DFT results

NaNiCrF6 in R3 by PBE -> density 3.57 g/cc, formation energy with respect to competing phases 28 meV per atom, E_coh per atom 4.24 eV per atom
ordered SrTe0.5S0.5 in R-3m by r2SCAN -> density 4.30 g/cc, formation energy with respect to competing phases 42 meV per atom, E_coh per atom 4.41 eV per atom
V4MoGaC4 in P-6m2, no spin by r2SCAN -> density 6.66 g/cc, E_coh per atom 6.27 eV per atom, Fermi-level density of states 0.355 per eV per atom
LiSrAgTe2 in Pnma by r2SCAN+rVV10 -> density 5.50 g/cc, formation energy with respect to competing phases 45 meV per atom, E_coh per atom 3.50 eV per atom
Rb3K5Be8O12 in Pm by r2SCAN+rVV10 -> density 3.01 g/cc, formation energy with respect to competing phases 17 meV per atom, E_coh per atom 4.91 eV per atom
MoBrF2 in I4_1/amd by r2SCAN+U -> density 3.67 g/cc, formation energy with respect to competing phases 30 meV per atom
TaO2 in P21/c by r2SCAN -> density 10.10 g/cc, formation energy with respect to competing phases 39 meV per atom, E_coh per atom 7.36 eV per atom; vs expt.: TaO2 (phase not stated): density = 10 g/cm³ (tetragonal)
Li4Mn2P2S in P4/nmm by r2SCAN -> density 2.66 g/cc, formation energy with respect to competing phases 2 meV per atom, E_coh per atom 3.52 eV per atom
Ti2Cl5 in Cm by r2SCAN+U+rVV10 -> density 2.76 g/cc
SrCa2F6 in P-3m1 by r2SCAN+rVV10 -> density 3.68 g/cc, formation energy with respect to competing phases 13 meV per atom, E_coh per atom 5.56 eV per atom
Ba3Al8 in Immm by r2SCAN -> density 3.42 g/cc, formation energy with respect to competing phases 42 meV per atom, E_coh per atom 3.41 eV per atom, Fermi-level density of states 0.41 per eV per atom
ZrNi2Be3 in P6/mmm by r2SCAN -> density 5.83 g/cc, E_coh per atom 4.85 eV per atom, Fermi-level density of states 0.55 per eV per atom
V2O2(OH)3 in Cm by r2SCAN+U+rVV10 -> density 3.61 g/cc, formation energy with respect to competing phases 15 meV per atom; vs expt.: V2O2(OH)3 (häggite, C2/m): density = 3.53 g/cm³ (from X-ray cell)
(POBr3)(P4O8) in P1 by r2SCAN+D4 -> density 2.77 g/cc, formation energy with respect to competing phases 92 meV per atom
Tl2Hg3S4 in C2 by r2SCAN+rVV10 -> density 7.84 g/cc, formation energy with respect to competing phases 62 meV per atom, E_coh per atom 2.39 eV per atom
Ti4MoAl3 in R-3m by PBE -> density 4.75 g/cc, formation energy with respect to competing phases 40 meV per atom, E_coh per atom 5.06 eV per atom, Fermi-level density of states 0.92 per eV per atom